Simulation summary

Formula, Symmetry, Method, Result
Rb4AuICl2, P2/m, r2SCAN+rVV10 shifted to the HSE06 gap, refractive index at long wavelengths 1.75; electronic permittivity 3.08; refractive index at 589 nm 1.82; birefringence at long wavelengths 0.008; birefringence at 589 nm 0.018; Abbe number 16
Al₄GaLa₂Pd₃, P4̄m2, r²SCAN, width of hyperbolic range 0.00 eV; mean interband ε2 from 800 to 2500 nm 39
F₃K₂MoNaO₃, P4₂nm, r2SCAN shifted to the HSE06 gap, onset of direct absorption at 1 per μm 4.65 eV; calculated onset above band gap 0.00 eV; onset of direct absorption at 10 per μm 4.65 eV; direct absorption at 589 nm 0.00 per μm; efficiency of an ideal solar cell 0.5 μm thick by direct absorption 0.0 %
Ga₂MgSc, Cmcm, r²SCAN, plasma frequency 4.24 eV; rms Fermi velocity 5.84 ×10⁵ m/s; resistivity times mean free path 16.9 ×10⁻¹⁶ Ω m²; lowest plasma frequency 4.03 eV; highest plasma frequency 4.50 eV; resistivity times mean free path along best axis 14.3 ×10⁻¹⁶ Ω m²